DFT results

When a free-standing 2D crystal of GaSe is calculated with GLLB-SC, the reciprocal of the direction-averaged inverse hole effective mass is 0.483 m0.
When Be$_{2}$Na$_{2}$AsSb in P-6m2 is calculated with LDA (remark: doubtful), the reciprocal of the direction-averaged inverse hole effective mass is 0.336 m0, the G$_{VRH}$ is 34.57 GPa, the E$_{Hill}$ is 83.64 GPa, the elastic tensor component C$_{11}$ is 153.0 GPa, the elastic tensor component C$_{12}$ is 40.34 GPa and the elastic tensor component C$_{13}$ is 16.03 GPa.